Simulation summary

## indium zinc oxide (amorphous, 5 In per 1 Zn), O atom (bonded to 3 In; to 4 In without the defect; 3.30 Å from the defect) at an O vacancy (charge +2; the missing O was bonded to 2 In and 1 Zn; nearest metals Zn at 2.1 Å, In at 2.5 Å, In at 2.5 Å, Zn at 2.6 Å and In at 3.4 Å)
HSE06 on r2SCAN geometries results
remark: such values missed their lab check; a learned potential made the glass
nuclear quadrupole coupling constant C_Q of ¹⁷O: 6.03 MHz

## gallium zinc oxide (amorphous, 2 Ga per 1 Zn), O atom (bonded to 2 Ga and 1 Zn; 3.48 Å from the defect) at an O vacancy (charge 0; the missing O was bonded to 3 Ga; nearest metals Ga at 1.5 Å, Ga at 1.9 Å, Ga at 2.2 Å, Ga at 3.1 Å and Zn at 3.4 Å)
HSE06 on r2SCAN geometries results
remark: such values missed their lab check; a learned potential made the glass; includes a lasting rearrangement of the glass; the sign means little, as η is near 1
nuclear quadrupole coupling constant C_Q of ¹⁷O: 4.18 MHz

## amorphous In-Ga-Zn oxide (In:Ga:Zn = 2:3:1), O atom (bonded to 2 In and 2 Ga; 2.79 Å from the defect) at an O vacancy (charge 0; the missing O was bonded to 1 In and 2 Ga; nearest metals In at 1.6 Å, Ga at 1.8 Å, Ga at 2.1 Å, In at 2.9 Å and In at 3.6 Å)
HSE06 on r2SCAN geometries results
remark: such values missed their lab check; a learned potential made the glass
nuclear quadrupole coupling constant C_Q of ¹⁷O: -3.55 MHz

## In-Ga-Zn oxide (amorphous, 1:4:1 metal atomic ratio), O atom (bonded to 3 Ga and 1 Zn at 1.89 to 2.26 Å), pristine structure from quench run 8
HSE06 on r2SCAN geometries results
remark: such values missed their lab check; a learned potential made the glass; the sign means little, as η is near 1
nuclear quadrupole coupling constant C_Q of ¹⁷O: 2.80 MHz

## gallium zinc oxide (amorphous, 5 Ga per 1 Zn), O atom (bonded to 3 Ga; 3.23 Å from the defect) at interstitial H (charge -1; as a hydroxyl; nearest metals Ga at 2.5 Å, Zn at 2.6 Å, Ga at 2.7 Å, Zn at 2.8 Å and Ga at 3.0 Å)
LAK on r2SCAN geometries results
remark: such values missed their lab check; a learned potential made the glass; metals trap two of the electrons
nuclear quadrupole coupling constant C_Q of ¹⁷O: 4.79 MHz

## amorphous In-Ga-Zn oxide (In:Ga:Zn = 3:1:1), O atom (bonded to 2 In and 2 Zn; 2.88 Å from the defect) at an O vacancy holding two H (charge 0; as two H on metals; the missing O was bonded to 3 In and 1 Zn; nearest metals In at 2.1 Å, In at 2.1 Å, Zn at 2.3 Å, In at 2.5 Å and Zn at 2.9 Å)
DFT (r2SCAN) results
remark: such values missed their lab check; a learned potential made the glass
nuclear quadrupole coupling constant C_Q of ¹⁷O: 2.75 MHz
quadrupole asymmetry parameter η: 0.81

## amorphous In-Zn oxide (In:Zn = 2:1), O atom (bonded to 3 In and 1 Zn; 3.31 Å from the defect) at an O vacancy holding one H (charge -1; as H on metal; the missing O was bonded to 4 In; nearest metals In at 1.7 Å, In at 2.4 Å, In at 2.5 Å, In at 2.5 Å and Zn at 2.8 Å)
DFT (r2SCAN) results
remark: such values missed their lab check; a learned potential made the glass; it may ionize in a larger cell; metals trap two of the electrons, and in HSE06 such forms are almost never as stable as charge +1; includes a lasting rearrangement of the glass; the sign means little, as η is near 1
nuclear quadrupole coupling constant C_Q of ¹⁷O: 1.66 MHz
quadrupole asymmetry parameter η: 0.97

## gallium zinc oxide (amorphous, 1 Ga per 2 Zn), O atom (bonded to 4 Zn; 3.64 Å from the defect) at an O vacancy holding one H (charge +1; as H on metal; the missing O was bonded to 4 Zn; nearest metals Zn at 1.7 Å, Zn at 1.9 Å, Zn at 2.1 Å, Zn at 2.4 Å and Zn at 3.4 Å)
LAK on r2SCAN geometries results
remark: such values missed their lab check; a learned potential made the glass
nuclear quadrupole coupling constant C_Q of ¹⁷O: 2.26 MHz

## indium gallium oxide (amorphous, 1 In per 2 Ga), O atom (bonded to 1 In and 2 Ga; 2.78 Å from the defect) at an O vacancy holding one H (charge +1; as H on metal; the missing O was bonded to 1 In and 3 Ga; nearest metals Ga at 1.9 Å, Ga at 1.9 Å, Ga at 2.4 Å, In at 2.7 Å and Ga at 3.2 Å)
HSE06 on r2SCAN geometries results
remark: such values missed their lab check; a learned potential made the glass
nuclear quadrupole coupling constant C_Q of ¹⁷O: 4.28 MHz

## indium zinc oxide (amorphous, 1 In per 2 Zn), O atom (of a hydroxyl; neighbours Zn at 2.01 Å (which has 4 O), Zn at 2.11 Å (4 O), In at 2.21 Å (6 O); H at 0.975 Å; 0.98 Å from the defect) at interstitial H (charge -1; as a hydroxyl; nearest metals In at 2.4 Å, Zn at 2.5 Å, Zn at 2.5 Å, In at 2.6 Å and Zn at 3.4 Å)
DFT (r2SCAN) results
remark: such values missed their lab check; a learned potential made the glass; it may ionize in a larger cell; metals trap two of the electrons, and in HSE06 such forms are almost never as stable as charge +1
nuclear quadrupole coupling constant C_Q of ¹⁷O: -5.78 MHz
quadrupole asymmetry parameter η: 0.23

## In-Ga-Zn oxide (amorphous, 1:3:6 metal atomic ratio), O atom (bonded to 1 In and 3 Zn; 3.35 Å from the defect) at an O vacancy holding two H (charge 0; as two H on metals; the missing O was bonded to 1 Ga and 3 Zn; nearest metals Ga at 1.6 Å, Zn at 2.1 Å, Zn at 2.2 Å, Zn at 2.7 Å and Zn at 3.4 Å)
HSE06 on r2SCAN geometries results
remark: such values missed their lab check; a learned potential made the glass
nuclear quadrupole coupling constant C_Q of ¹⁷O: -1.18 MHz

## non-crystalline In2O3, O atom (bonded to 4 In at 2.18 to 2.20 Å), pristine structure from quench run 6
HSE06 on r2SCAN geometries results
remark: such values missed their lab check; a learned potential made the glass
nuclear quadrupole coupling constant C_Q of ¹⁷O: 3.71 MHz

## indium gallium oxide (amorphous, 1 In per 5 Ga), O atom (bonded to 1 In and 2 Ga at 1.82 to 2.05 Å), pristine structure from quench run 8
HSE06 on r2SCAN geometries results
remark: such values missed their lab check; a learned potential made the glass
nuclear quadrupole coupling constant C_Q of ¹⁷O: 4.85 MHz

## indium gallium oxide (amorphous, 3 In per 1 Ga), O atom (bonded to 4 In; 3.96 Å from the defect) at interstitial H (charge +1; as a hydroxyl; nearest metals In at 2.6 Å, In at 2.6 Å, In at 2.6 Å, In at 2.8 Å and In at 3.2 Å)
DFT (r2SCAN) results
remark: such values missed their lab check; a learned potential made the glass; includes a lasting rearrangement of the glass; the sign means little, as η is near 1
nuclear quadrupole coupling constant C_Q of ¹⁷O: 1.33 MHz
quadrupole asymmetry parameter η: 0.93

## In-Ga-Zn oxide (amorphous, 1:2:1 metal atomic ratio), O atom (bonded to 2 In and 2 Zn; 3.10 Å from the defect) at an O vacancy (charge 0; the missing O was bonded to 1 In, 1 Ga and 1 Zn; nearest metals In at 1.3 Å, Ga at 1.7 Å, Zn at 3.2 Å, In at 3.4 Å and Zn at 3.5 Å)
LAK on r2SCAN geometries results
remark: such values missed their lab check; a learned potential made the glass; includes a lasting rearrangement of the glass
nuclear quadrupole coupling constant C_Q of ¹⁷O: 1.73 MHz

## In-Ga-Zn oxide (amorphous, 1:3:2 metal atomic ratio), O atom (neighbours Ga at 1.78 Å (which has 4 O), Zn at 1.91 Å (5 O), Zn at 1.93 Å (3 O); 2.75 Å from the defect) at an O vacancy holding one H (charge -1; as H on metal; the missing O was bonded to 2 Ga and 1 Zn; nearest metals Ga at 1.5 Å, Ga at 1.7 Å, Zn at 2.3 Å, Ga at 3.2 Å and Ga at 3.3 Å)
HSE06 on r2SCAN geometries results
remark: such values missed their lab check; a learned potential made the glass; metals trap two of the electrons, and in HSE06 such forms are almost never as stable as charge +1
nuclear quadrupole coupling constant C_Q of ¹⁷O: 4.47 MHz
quadrupole asymmetry parameter η: 0.38

## indium zinc oxide (amorphous, 1 In per 5 Zn), O atom (bonded to 1 In and 2 Zn at 1.93 to 1.98 Å), pristine structure from quench run 5
DFT (r2SCAN) results
remark: such values missed their lab check; a learned potential made the glass
nuclear quadrupole coupling constant C_Q of ¹⁷O: -3.81 MHz
quadrupole asymmetry parameter η: 0.69

## indium gallium oxide (amorphous, 2 In per 1 Ga), O atom (bonded to 1 In and 2 Ga; 3.87 Å from the defect) at interstitial H (charge +1; as a hydroxyl; nearest metals In at 2.4 Å, In at 2.4 Å, In at 3.0 Å, Ga at 3.1 Å and Ga at 3.1 Å)
HSE06 on r2SCAN geometries results
remark: such values missed their lab check; a learned potential made the glass
nuclear quadrupole coupling constant C_Q of ¹⁷O: 3.17 MHz

## amorphous Ga-Zn oxide (Ga:Zn = 1:5), O atom (bonded to 1 Ga and 3 Zn; 3.58 Å from the defect) at an O vacancy holding two H (charge +2; as one H on metal and a hydroxyl; the missing O was bonded to 2 Ga and 1 Zn; nearest metals Ga at 1.7 Å, Zn at 2.0 Å, Ga at 2.9 Å, Zn at 3.0 Å and Ga at 3.3 Å)
DFT (r2SCAN) results
remark: such values missed their lab check; a learned potential made the glass
nuclear quadrupole coupling constant C_Q of ¹⁷O: 2.12 MHz
quadrupole asymmetry parameter η: 0.41

## In-Ga-Zn oxide (amorphous, 5:1:3 metal atomic ratio), O atom (bonded to 2 In and 1 Ga; 3.40 Å from the defect) at an O vacancy (charge 0; the missing O was bonded to 4 In; nearest metals In at 1.8 Å, In at 1.9 Å, In at 1.9 Å, In at 3.6 Å and In at 3.7 Å)
DFT (r2SCAN) results
remark: such values missed their lab check; a learned potential made the glass
nuclear quadrupole coupling constant C_Q of ¹⁷O: 4.60 MHz
quadrupole asymmetry parameter η: 0.28

## non-crystalline Ga2O3, O atom (bonded to 3 Ga at 1.82 to 1.98 Å) (the lower in coupling of 2 such), pristine structure from quench run 5
HSE06 on r2SCAN geometries results
remark: such values missed their lab check; a learned potential made the glass
nuclear quadrupole coupling constant C_Q of ¹⁷O: 4.73 MHz

## indium zinc oxide (amorphous, 1 In per 3 Zn), O atom (bonded to 2 In and 2 Zn at 2.10 to 2.20 Å), pristine structure from quench run 5
HSE06 on r2SCAN geometries results
remark: such values missed their lab check; a learned potential made the glass
nuclear quadrupole coupling constant C_Q of ¹⁷O: 3.49 MHz

## amorphous InGaZnO4 of low density (5.53 g/cm³), O atom (bonded to 2 In and 2 Ga; 2.81 Å from the defect) at an O vacancy holding two H (charge 0; as two H on metals; the missing O was bonded to 3 In and 1 Ga; nearest metals Ga at 1.9 Å, In at 2.3 Å, In at 2.4 Å, In at 2.8 Å and Zn at 3.3 Å)
LAK on r2SCAN geometries results
remark: such values missed their lab check; a learned potential made the glass; includes a lasting rearrangement of the glass
nuclear quadrupole coupling constant C_Q of ¹⁷O: 3.34 MHz

## In-Ga-Zn oxide (amorphous, 10:1:1 metal atomic ratio), O atom (bonded to 2 In and 1 Ga; 2.63 Å from the defect) at an O vacancy with one H 2.3 Å away (charge -1; as H on metal; the missing O was bonded to 3 In; the metals nearest to the vacant site are In at 1.5 Å, In at 1.9 Å, In at 2.3 Å, In at 3.1 Å and In at 3.5 Å)
HSE06 on r2SCAN geometries results
remark: such values missed their lab check; a learned potential made the glass; it may ionize in a larger cell; metals trap two of the electrons, and in HSE06 such forms are almost never as stable as charge +1
nuclear quadrupole coupling constant C_Q of ¹⁷O: -4.74 MHz